DFT results

triclinic C16H14N4O2 (space group No. 2) | r²SCAN+rVV10 | energy above the convex hull 262 meV/atom | energy of cohesion 5.09 eV/atom | mass per unit volume 1.45 g/cm3
LiAgSrCl4 (space group Imma) | r²SCAN+rVV10 shifted to the HSE06 gap | direct optical absorption onset E_onset at 1 μm⁻¹ 4.98 eV | calculated absorption onset energy minus bandgap 0.29 eV | direct optical absorption onset E_onset at 10 μm⁻¹ 6.00 eV | linear absorption coefficient (direct transitions, 589 nm) 0.00 per μm | photovoltaic efficiency limit of a 0.5 μm film from direct optical transitions 0.0 %
cubic francium sodium europium iodide Fr2NaEuI6 (space group No. 225) | r²SCAN+rVV10 | electronic density of states at the Fermi level N(EF) 0.61 per eV per atom
tetragonal intermetallic Sr2CaAg2 (space group No. 127) | r2SCAN meta-GGA | real part of the dielectric function at 633 nm -9.8 | dielectric loss factor ε″ at 633 nm wavelength 6.7
monoclinic potassium lithium cerium selenide KLiCeSe3 (space group No. 11) | r²SCAN+rVV10 | closest Li–Se contact distance 2.53 Å | closest Ce–Se contact distance 2.76 Å | closest K–Se contact distance 3.38 Å
triclinic gadolinium niobium oxide GdNb2O6 (space group No. 2) | r²SCAN shifted to the HSE06 gap | long-wavelength index of refraction 2.47 | clamped-ion dielectric permittivity ε(∞) 6.10 | 589 nm refractive index 1.46 | birefringence Δn at long wavelengths 0.734 | double refraction for 589 nm light 0.976 | direct optical absorption onset E_onset at 1 μm⁻¹ 1.50 eV
tetragonal tantalum iron germanide Ta4FeGe (space group No. 124) | r2SCAN meta-GGA | mean net atomic charge of Ta from Bader analysis 0.64 e | mean net atomic charge of Fe from Bader analysis -1.30 e | mean net atomic charge of Ge from Bader analysis -1.25 e
monoclinic intermetallic Y2Pt (space group No. 12) | r2SCAN meta-GGA | Y 4d partial density of states at the Fermi level per eV per Y atom 0.73 | Pt 5d partial density of states at the Fermi level per eV per Pt atom 0.11
Ag5F6 (space group C2/m) | r2SCAN meta-GGA | mass per unit volume 6.53 g/cm3
CoPO4·H2O (space group C2/c) | r²SCAN+U | Co 3d orbital occupancy per atom 6.7 | occupied Co 3d band center relative to the valence band maximum -4.74 eV | H 1s orbital occupancy per atom 0.4 | occupied H 1s band center relative to the valence band maximum -7.45 eV | P 3p orbital occupancy per atom 1.0 | occupied P 3p band center relative to the valence band maximum -5.01 eV
monoclinic scandium sulfide Sc5S7 (space group No. 12) | r2SCAN meta-GGA | mean interband ε″ (800–2500 nm) 4.4
Ba2ZnSbN (space group P21/m) | r²SCAN+rVV10 | Sb quadrupolar coupling magnitude 110 MHz | frequency of the uppermost Sb NQR line 29.7 MHz | zz component of the N electric-field-gradient tensor in its principal axis system -2.02 ×10²¹ V/m² | EFG asymmetry (N) 0.94 | N quadrupolar coupling magnitude 0.999 MHz | frequency of the uppermost N NQR line 0.983 MHz